Computed values

UCuP$_{2}$ (No. 139) by PBEsol+SOC (remark: doubtful) => theoretical E$_{gap}$ 0.0 eV